First-principles data

Ag<sub>3</sub>Cu<sub>8</sub> (C2/m, No. 12)
functional: DFT (LDA)
remark: doubtful: it includes the strain energy of another functional's geometry
formation energy per atom: 0.1 eV/atom

AlF<sub>3</sub>Nb (Pm-3m, No. 221)
functional: vdW-DF3-opt1
formation energy per atom: -1.6 eV/atom

As<sub>6</sub>Ga<sub>2</sub>InSb<sub>3</sub> (P3m1, No. 156)
functional: rev-vdW-DF2
formation energy per atom: 0.0 eV/atom

LiO<sub>6</sub>Ti<sub>2</sub>Y (R3, No. 146)
functional: DFT-r2SCAN
formation energy per atom: -3.4 eV/atom

As<sub>2</sub>Sc<sub>3</sub>Se (P6<sub>3</sub>/mmc, No. 194)
functional: SCAN+rVV10
remark: doubtful: it includes the strain energy of another functional's geometry
formation energy per atom: -1.7 eV/atom

BeHgPbSe<sub>4</sub> (I-4, No. 82)
functional: PET-OMAD-S (machine-learned potential)
formation energy per atom: -0.3 eV/atom

SeSn<sub>2</sub> (P6<sub>3</sub>/mmc, No. 194)
functional: optB88-vdW
formation energy per atom: -0.1 eV/atom

Al<sub>2</sub>CoCuRu<sub>2</sub>Ti<sub>2</sub> (P-4m2, No. 115)
functional: DFT-r2SCAN
formation energy per atom: -0.6 eV/atom

YGe2 (I41/amd)
functional: DFT (LDA)
formation energy per atom: -0.6 eV/atom

Se<sub>2</sub>Sn<sub>2</sub>Te<sub>3</sub>Zn<sub>3</sub> (C2/m, No. 12)
functional: DFT (LDA)
remark: doubtful: it includes the strain energy of another functional's geometry
formation energy per atom: -0.2 eV/atom

AlBiO<sub>3</sub> (Pcca, No. 54)
functional: SevenNet-l3i5 (machine-learned potential)
formation energy per atom: -2.1 eV/atom

SnHfMoSe6 (P3m1)
functional: DFT-r2SCAN
remark: doubtful: it includes the strain energy of another functional's geometry
formation energy per atom: -0.7 eV/atom

Al<sub>4</sub>As<sub>4</sub>TeZn (R3m, No. 160)
functional: vdW-DF
remark: doubtful: it includes the strain energy of another functional's geometry
formation energy per atom: -0.5 eV/atom

ordered Tl<sub>2</sub>S<sub>0.5</sub>Se<sub>0.5</sub> (C2/m, No. 12)
functional: rVV10
formation energy per atom: -0.4 eV/atom

PbSSeSn (Pmm2, No. 25)
functional: DFT-r2SCAN
remark: doubtful: it includes the strain energy of another functional's geometry
formation energy per atom: -0.6 eV/atom

S<sub>5</sub>SeZr<sub>3</sub> (P3m1, No. 156)
functional: DFT (LDA)
remark: doubtful: it includes the strain energy of another functional's geometry
formation energy per atom: -1.6 eV/atom

OSr (P6<sub>3</sub>/mmc, No. 194)
functional: DFT-r2SCAN
formation energy per atom: -2.9 eV/atom
experiment: OSr (NaCl type, Fm-3m): formation enthalpy = -592 kJ/mol (298 K)

NaCuZrSe3 (Cmcm)
functional: DFT-PBEsol
formation energy per atom: -1.1 eV/atom

AuBr<sub>4</sub>CsRb (Pmmm, No. 47)
functional: DFT-PBEsol
formation energy per atom: -1.2 eV/atom

Cu<sub>4</sub>ScZr<sub>3</sub> (I4/mmm, No. 139), ordered I4/mmm structure with 50% unlike-atom pairs
functional: DFT-PBEsol
formation energy per atom: -0.1 eV/atom

Al<sub>4</sub>Cu<sub>2</sub>Fe (R-3m, No. 166), ordered R-3m structure with 50% unlike-atom pairs
functional: DFT-r2SCAN
formation energy per atom: -0.2 eV/atom

Bi<sub>2</sub>S<sub>2</sub>Sb (C2/m, No. 12)
functional: DFT (LDA)
remark: doubtful: it includes the strain energy of another functional's geometry
formation energy per atom: -0.2 eV/atom

Cs2NaIrCl6 (Fm-3m)
functional: AM05
remark: doubtful: it includes the strain energy of another functional's geometry
formation energy per atom: -1.3 eV/atom

MnTe<sub>2</sub> (Cmce, No. 64)
functional: DFT (LDA)
formation energy per atom: -0.1 eV/atom
experiment: MnTe2 (Pa-3): formation enthalpy = -125.6 kJ/mol

Ga3BP4 (Amm2)
functional: SCAN
remark: doubtful: it includes the strain energy of another functional's geometry
formation energy per atom: -0.3 eV/atom

CaCl<sub>6</sub>Si (Fm-3m, No. 225)
functional: DFT-HSE06
formation energy per atom: -1.5 eV/atom

Zr3TiSe8 (Cmmm)
functional: DFT-r2SCAN
formation energy per atom: -1.4 eV/atom

BiO<sub>6</sub>Sr<sub>2</sub>Ta (Fm-3m, No. 225)
functional: vdW-DF-cx
remark: doubtful: it includes the strain energy of another functional's geometry
formation energy per atom: -2.6 eV/atom

Ti6MgS2 (P-62m)
functional: DFT-PBEsol
formation energy per atom: -0.5 eV/atom

In<sub>2</sub>N<sub>5</sub>Sc<sub>2</sub>Y (R3m, No. 160)
functional: DFT-r2SCAN
formation energy per atom: -1.2 eV/atom

MgMn<sub>3</sub>SeTe<sub>3</sub> (Amm2, No. 38)
functional: DFT-HSE06
remark: not the ground state
formation energy per atom: -0.9 eV/atom

CrZn (P4/nmm, No. 129)
functional: DFT-HSE06
formation energy per atom: 0.7 eV/atom